DFT results

CoNiSi4 in R-3m, -1.5% uniaxial strain along [0001] by PBEsol => D(E) averaged from about 0.2 eV below to about 0.2 eV above E$_F$ 0.179 states/eV per atom, strain-induced change in total energy 2.683 meV atom⁻¹
Fe2P-type Pt$_2$Ge in P$\bar{6}$2m, no. 189, +2.25% uniaxial strain along [1-100] by LDA => D(E) averaged from about 0.2 eV below to about 0.2 eV above E$_F$ 0.223 states/eV per atom
Ti$_5$C$_2$N$_3$ in I4/mmm, no. 139, on the lattice of Hf5C2N3 by revTPSS => D(E) averaged from about 0.2 eV below to about 0.2 eV above E$_F$ 0.459 states/eV per atom
MnFePd$_3$Ni$_3$ in P$\bar{4}$m2, no. 115 by vdW-DF2 => D(E) averaged from about 0.2 eV below to about 0.2 eV above E$_F$ 0.763 states/eV per atom, electron spin polarization in an energy window around E$_F$ -57.22 %, largest single-site spin moment (m$_{max}$) 3.692 μB